First-principles data

Q: What does transition-state theory on r²SCAN+rVV10 give for one CO2 molecule in normal-density amorphous SiO₂ generated by bond switching (remark: not checked against measurements; the glass is a bond-switching model; may hold only below about 10^4 Pa; uncertain by an order of magnitude or more; a real film may be far more permeable)?
A: The log10 of the permeability in mol/(m s Pa) (dilute gas, 25 °C, median over 5 cells) is -26.3.

Q: What does transition-state theory on r²SCAN+rVV10 give for one NH3 molecule in hydrogenated amorphous silicon carbonitride (SiCN:H) with 39% H (modelled as Si36N22C28H54) (at one cell's bottleneck, centred 1.88 Å from the nearest atom of the undisturbed glass, closest contact H to H 1.65 Å) (remark: not checked against measurements; the glass is a bond-switching model; a lower path may be missing; uncertain by an order of magnitude or more; a real film may be far more permeable)?
A: The log10 of the permeability in mol/(m s Pa) (that cell's, dilute gas, 200 °C) is -17.4 and the log10 of the permeability in mol/(m s Pa) (that cell's, dilute gas, 400 °C) is -16.8.

Task: estimate the transition-state theory on r²SCAN+rVV10 result for one CH4 molecule in a-SiCN:H with 21 at.% H (modeled as Si₄₆N₃₂C₂₆H₂₈) (guest in the ring of 7 Si, 2 C and 5 N forming one cell's bottleneck, centered 0.42 Å from the nearest atom of the guest-free glass, with a closest H–Si contact of 1.86 Å) (remark: not checked against measurements; the glass is a bond-switching model; bonds of the glass change; for the intact gas, which may also react with the glass; uncertain by an order of magnitude or more; a real film may be far more permeable).
Answer: log10 of the permeability in mol/(m s Pa) (that cell's, dilute gas, 25 °C) -132.0, log10 of the permeability in mol/(m s Pa) (that cell's, dilute gas, 200 °C) -89.1 and log10 of the permeability in mol/(m s Pa) (that cell's, dilute gas, 400 °C) -67.3

Task: estimate the transition-state theory on r²SCAN+rVV10 result for one He atom in amorphous phase of TiO₂ (remark: not checked against measurements; a learned potential made the glass; uncertain by an order of magnitude or more; a real film may be far more permeable; in some cells what the saddle joins is unconfirmed, or the barrier is only a lower bound for its path).
Answer: log10 of the permeability in mol/(m s Pa) (dilute gas, 25 °C, median over 5 cells) -35.6, log10 of the permeability in mol/(m s Pa) (dilute gas, 200 °C, median over 5 cells) -27.3 and log10 of the permeability in mol/(m s Pa) (dilute gas, 400 °C, median over 5 cells) -23.1

Task: estimate the transition-state theory on r²SCAN on r²SCAN+rVV10 geometries result for one CO2 molecule in amorphous SiOCN with 11% H (modelled as Si40O40N18C10H14) (remark: not checked against measurements; the glass is a bond-switching model; for the intact gas, which may also react with the glass; uncertain by an order of magnitude or more; a real film may be far more permeable).
Answer: log10 of the permeability in mol/(m s Pa) (dilute gas, 200 °C, median over 5 cells) -26.6 and log10 of the permeability in mol/(m s Pa) (dilute gas, 400 °C, median over 5 cells) -23.3

Q: What does transition-state theory on r²SCAN+rVV10 give for one HCl molecule in organosilica glass (SiCOH) with Si:CH3 = 3:1 (model composition Si₃₀C₁₀O₅₅H₃₀) (closest guest–host pair H···O at 1.76 Å, in one cell's bottleneck, bounded by a ring of 13 Si plus 13 O and centred 1.07 Å from the nearest atom of the glass without the guest) (remark: not checked against measurements; the glass is a bond-switching model; one of the path's saddles is unconfirmed, so the barrier may be too low; the top is approximate, as no saddle converged; uncertain by an order of magnitude or more; a real film may be far more permeable)?
A: The log10 of the permeability in mol/(m s Pa) (that cell's, dilute gas, 200 °C) is -18.2 and the log10 of the permeability in mol/(m s Pa) (that cell's, dilute gas, 400 °C) is -17.2.

Q: What does transition-state theory on r²SCAN+rVV10 give for one NH3 molecule in hydrogenated amorphous silicon nitride (SiN:H) with 20% H (modelled as Si44N62H26) (at one cell's bottleneck, in a ring of 9 Si and 9 N atoms, centred 1.7 Å from the nearest atom of the undisturbed glass, closest contact N to H 1.66 Å) (remark: not checked against measurements; the glass is a bond-switching model; may hold only below about 10^0 Pa; for the intact gas, which may also react with the glass; uncertain by an order of magnitude or more; a real film may be far more permeable)?
A: The log10 of the permeability in mol/(m s Pa) (that cell's, dilute gas, 25 °C) is -33.6.

Q: What does transition-state theory on rev-vdW-DF2 on r²SCAN+rVV10 geometries give for one H2O molecule in amorphous organosilicate dielectric (SiCOH) averaging 0.67 methyl groups per silicon atom (simulated as Si₂₇C₁₈O₄₅H₅₄) (remark: not checked against measurements; the glass is a bond-switching model; uncertain by an order of magnitude or more; a real film may be far more permeable; in some cells a lower path may be missing, or the top is approximate, as no saddle converged)?
A: The log10 of the permeability in mol/(m s Pa) (dilute gas, 200 °C, median over 5 cells) is -14.8 and the log10 of the permeability in mol/(m s Pa) (dilute gas, 400 °C, median over 5 cells) is -14.6.

Q: What does transition-state theory on r²SCAN+rVV10 give for one H2O molecule in hydrogenated amorphous silicon, with 10% H (modelled as H12Si108) (at one cell's bottleneck, in a ring of 10 Si atoms, centred 1.92 Å from the nearest atom of the undisturbed glass, closest contact O to Si 1.86 Å) (remark: not checked against measurements; a learned potential made the glass; for the intact gas, which may also react with the glass; the gas is partly an ion, which semilocal DFT favours; a lower path may be missing; uncertain by an order of magnitude or more; a real film may be far more permeable)?
A: The log10 of the permeability in mol/(m s Pa) (that cell's, dilute gas, 200 °C) is -50.0 and the log10 of the permeability in mol/(m s Pa) (that cell's, dilute gas, 400 °C) is -39.8.

Task: estimate the transition-state theory on r²SCAN+rVV10 result for one NO molecule in hydrogenated a-SiC containing 42 atom % H (Si₄₀C₄₄H₆₀ supercell) (bottleneck of one cell, d(center–nearest atom) = 1.54 Å in the unperturbed host, guest–host d_min = 1.98 Å for O···H) (remark: not checked against measurements; the glass is a bond-switching model; the search can miss sites where the gas takes an electron or reacts; for the intact gas, which may also react with the glass; uncertain by an order of magnitude or more; a real film may be far more permeable).
Answer: log10 of the permeability in mol/(m s Pa) (that cell's, dilute gas, 25 °C) -42.7, log10 of the permeability in mol/(m s Pa) (that cell's, dilute gas, 200 °C) -32.7 and log10 of the permeability in mol/(m s Pa) (that cell's, dilute gas, 400 °C) -27.6

Task: estimate the transition-state theory on PBE0-D3(BJ) on r²SCAN+rVV10 geometries result for one HF molecule in amorphous Si₃₆O₇₅H₆ cell representing SiO₂ with one OH per six silicon atoms (remark: not checked against measurements; the glass is a bond-switching model; may hold only below about 10^1 Pa; uncertain by an order of magnitude or more; a real film may be far more permeable; in some cells a lower path may be missing).
Answer: log10 of the permeability in mol/(m s Pa) (dilute gas, 25 °C, median over 5 cells) -17.6

Q: What does transition-state theory on PBE0-D3(BJ) on r²SCAN+rVV10 geometries give for one H2O molecule in amorphous phase of Al₂SiO₅ (remark: not checked against measurements; a learned potential made the glass; may hold only below about 10^-7 Pa; for the intact gas, which may also react with the glass; uncertain by an order of magnitude or more; a real film may be far more permeable; in some cells a lower path may be missing, or one of the path's saddles is unconfirmed, so the barrier may be too low)?
A: The log10 of the permeability in mol/(m s Pa) (dilute gas, 25 °C, median over 5 cells) is -32.7.

Q: What does transition-state theory on r²SCAN+rVV10 give for one HF molecule in non-crystalline silicon oxycarbide containing 9 atom % C but no H (simulation cell Si₄₂C₁₀O₆₄) (closest guest–host pair H···O at 1.57 Å, in one cell's bottleneck, bounded by a ring of 7 Si plus 7 O and centred 2.3 Å from the nearest atom of the glass without the guest) (remark: not checked against measurements; the glass is a bond-switching model; for the intact gas, which may also react with the glass; uncertain by an order of magnitude or more; a real film may be far more permeable)?
A: The log10 of the permeability in mol/(m s Pa) (that cell's, dilute gas, 200 °C) is -15.1, the log10 of the permeability in mol/(m s Pa) (that cell's, dilute gas, 400 °C) is -15.1 and the log10 of the permeability in mol/(m s Pa) (that cell's, dilute gas, 900 °C) is -15.0.

Task: estimate the transition-state theory on r²SCAN+rVV10 result for one H2 molecule in bridged organosilica glass (SiCOH) with 25% CH₂ and 75% O bridges (simulated as Si₃₂C₁₆O₄₈H₃₂) (remark: not checked against measurements; the glass is a bond-switching model; uncertain by an order of magnitude or more; a real film may be far more permeable; in some cells the top is approximate, as no saddle converged).
Answer: log10 of the permeability in mol/(m s Pa) (dilute gas, 25 °C, median over 5 cells) -17.6, log10 of the permeability in mol/(m s Pa) (dilute gas, 200 °C, median over 5 cells) -15.6 and log10 of the permeability in mol/(m s Pa) (dilute gas, 400 °C, median over 5 cells) -14.6

Task: estimate the transition-state theory on r²SCAN+rVV10 result for one triplet O2 molecule in H-containing amorphous SiBCN (8 at.% H, simulated as Si₂₈B₂₄N₅₄C₈H₁₀) (at the limiting constriction of one cell, ringed by 2 Si, 5 B, 2 C and 5 N atoms, centre 1.31 Å from the nearest atom of the unperturbed matrix, nearest contact O–H at 1.96 Å) (remark: not checked against measurements; the glass is a bond-switching model; the search can miss sites where the gas takes an electron or reacts; may hold only below about 10^5 Pa; for the intact gas, which may also react with the glass; uncertain by an order of magnitude or more; a real film may be far more permeable).
Answer: log10 of the permeability in mol/(m s Pa) (that cell's, dilute gas, 25 °C) -39.1

Q: What does transition-state theory on r²SCAN+rVV10 give for one N2 molecule in amorphous phase of Ta₂O₅ (closest guest–host pair N···O at 2.41 Å, in one cell's bottleneck, bounded by a ring of 5 Ta plus 5 O and centred 1.31 Å from the nearest atom of the glass without the guest) (remark: not checked against measurements; a learned potential made the glass; bonds of the glass change; uncertain by an order of magnitude or more; a real film may be far more permeable)?
A: The log10 of the permeability in mol/(m s Pa) (that cell's, dilute gas, 25 °C) is -73.0, the log10 of the permeability in mol/(m s Pa) (that cell's, dilute gas, 200 °C) is -51.8 and the log10 of the permeability in mol/(m s Pa) (that cell's, dilute gas, 400 °C) is -41.0.

Task: estimate the transition-state theory on r²SCAN+rVV10 result for one Cl2 molecule in fluorosilicate glass (SiOF) with 7% F (modelled as Si36F8O68) (at one cell's bottleneck, in a ring of 11 Si and 11 O atoms, centred 2.14 Å from the nearest atom of the undisturbed glass, closest contact Cl to O 2.73 Å) (remark: not checked against measurements; the glass is a bond-switching model; uncertain by an order of magnitude or more; a real film may be far more permeable).
Answer: log10 of the permeability in mol/(m s Pa) (that cell's, dilute gas, 200 °C) -31.3, log10 of the permeability in mol/(m s Pa) (that cell's, dilute gas, 400 °C) -26.8 and log10 of the permeability in mol/(m s Pa) (that cell's, dilute gas, 900 °C) -22.1

Q: What does transition-state theory on r²SCAN+rVV10 give for one He atom in amorphous phase of GeS₂ (bottleneck of one cell, d(center–nearest atom) = 2.25 Å in the unperturbed host, guest–host d_min = 2.66 Å for He···S) (remark: not checked against measurements; a learned potential made the glass; uncertain by an order of magnitude or more; a real film may be far more permeable)?
A: The log10 of the permeability in mol/(m s Pa) (that cell's, dilute gas, 25 °C) is -19.1, the log10 of the permeability in mol/(m s Pa) (that cell's, dilute gas, 200 °C) is -16.9 and the log10 of the permeability in mol/(m s Pa) (that cell's, dilute gas, 400 °C) is -15.8.

Task: estimate the transition-state theory on r²SCAN+rVV10 result for one H2O molecule in amorphous hydrogenated carbon (a-C:H) containing 36 at.% hydrogen (C₉₆H₅₄ model) (bottleneck of one simulation cell, 24-membered C ring, centred 1.65 Å from the closest atom of the pristine glass, closest contact H···C 1.77 Å) (remark: not checked against measurements; the glass is a bond-switching model; for the intact gas, which may also react with the glass; uncertain by an order of magnitude or more; a real film may be far more permeable).
Answer: log10 of the permeability in mol/(m s Pa) (that cell's, dilute gas, 200 °C) -22.4 and log10 of the permeability in mol/(m s Pa) (that cell's, dilute gas, 400 °C) -20.3

Task: estimate the transition-state theory on PBE0-D3(BJ) on r²SCAN+rVV10 geometries result for one NH3 molecule in Si₂₈B₆P₄O₇₅ glass (a borophosphosilicate with Si, B and P in the atomic proportions 14:3:2) (remark: not checked against measurements; the glass is a bond-switching model; may hold only below about 10^-1 Pa; uncertain by an order of magnitude or more; a real film may be far more permeable; in some cells a lower path may be missing, or the barrier is only a lower bound for its path).
Answer: log10 of the permeability in mol/(m s Pa) (dilute gas, 25 °C, median over 5 cells) -24.5

Task: estimate the transition-state theory on r²SCAN+rVV10 result for one He atom in PSG with a 1:8 P:Si atomic ratio (modeled as Si₃₂P₄O₇₄) (one amorphous cell, at its Si9P1O10 ring bottleneck, nearest atom 2.14 Å from the center in the gas-free matrix, minimum penetrant–matrix distance He–O 2.33 Å) (remark: not checked against measurements; the glass is a bond-switching model; uncertain by an order of magnitude or more; a real film may be far more permeable).
Answer: log10 of the permeability in mol/(m s Pa) (that cell's, dilute gas, 25 °C) -16.7, log10 of the permeability in mol/(m s Pa) (that cell's, dilute gas, 200 °C) -15.3, log10 of the permeability in mol/(m s Pa) (that cell's, dilute gas, 400 °C) -14.6 and log10 of the permeability in mol/(m s Pa) (that cell's, dilute gas, 900 °C) -13.8

Q: What does transition-state theory on r²SCAN+rVV10 give for one Ne atom in amorphous phase of Si₄O₅N₂ (one amorphous cell, at its Si6N1O5 ring bottleneck, nearest atom 2.07 Å from the center in the gas-free matrix, minimum penetrant–matrix distance Ne–O 2.35 Å) (remark: not checked against measurements; a learned potential made the glass; uncertain by an order of magnitude or more; a real film may be far more permeable)?
A: The log10 of the permeability in mol/(m s Pa) (that cell's, dilute gas, 25 °C) is -24.9, the log10 of the permeability in mol/(m s Pa) (that cell's, dilute gas, 200 °C) is -20.7, the log10 of the permeability in mol/(m s Pa) (that cell's, dilute gas, 400 °C) is -18.5 and the log10 of the permeability in mol/(m s Pa) (that cell's, dilute gas, 900 °C) is -16.3.

Task: estimate the transition-state theory on r²SCAN+rVV10 result for one N2 molecule in amorphous phase of HfSiO₄ (remark: not checked against measurements; a learned potential made the glass; uncertain by an order of magnitude or more; a real film may be far more permeable; in some cells what the saddle joins is unconfirmed, or the top is approximate, as no saddle converged).
Answer: log10 of the permeability in mol/(m s Pa) (dilute gas, 25 °C, median over 5 cells) -46.1, log10 of the permeability in mol/(m s Pa) (dilute gas, 200 °C, median over 5 cells) -34.7, log10 of the permeability in mol/(m s Pa) (dilute gas, 400 °C, median over 5 cells) -28.9 and log10 of the permeability in mol/(m s Pa) (dilute gas, 900 °C, median over 5 cells) -22.7

Task: estimate the transition-state theory on r²SCAN+rVV10 result for one Kr atom in amorphous phase of Al₂O₃ (closest guest–host pair Kr···O at 2.44 Å, in one cell's bottleneck, bounded by a ring of 5 Al plus 5 O and centred 1.22 Å from the nearest atom of the glass without the guest) (remark: not checked against measurements; a learned potential made the glass; bonds of the glass change; uncertain by an order of magnitude or more; a real film may be far more permeable).
Answer: log10 of the permeability in mol/(m s Pa) (that cell's, dilute gas, 25 °C) -109.4, log10 of the permeability in mol/(m s Pa) (that cell's, dilute gas, 200 °C) -74.3 and log10 of the permeability in mol/(m s Pa) (that cell's, dilute gas, 400 °C) -56.5